Simulation summary

TiNbMoMn (space group F-43m) was studied in DFT (r2SCAN), where its permittivity at 633 nm (ε1) equals -6.9 and its permittivity at 633 nm (ε2) equals 30.
SrAg2TeSe4 (space group Imma) was studied in r2SCAN+rVV10, where its permittivity at 633 nm (ε1) equals -4.3 and its permittivity at 633 nm (ε2) equals 22.
Within DFT (r2SCAN), Sc7Sn3C2 (space group Cmmm) is found to have a permittivity at 633 nm (ε1) of 8.3 and a permittivity at 633 nm (ε2) of 18.
La3MgPt (space group C2/m) was studied in DFT (r2SCAN), where its permittivity at 633 nm (ε1) equals -11 and its permittivity at 633 nm (ε2) equals 18.